DFT results

Within DFT-HSE06, Be4 Cd1 Te5 in I4̄m2, #119 is found to have an electron effective mass of 0.38 electron masses.